Computed values

the gas-phase dissociative ionization e⁻ + GaH2(NH2) → GaH(NH2)⁺ + H + 2 e⁻
functional: B2GP-PLYP-D3(BJ)//ωB97X-D3(BJ)
remark: not checked against measurements
thermochemical threshold at 0 K: 10.17 eV

the gas-phase dissociative ionization e⁻ + GeH3(tBu) → GeH3 + tBu⁺ + 2 e⁻
functional: PBE0-D3(BJ)//ωB97X-D3(BJ)
remark: not checked against measurements
thermochemical threshold at 0 K: 9.54 eV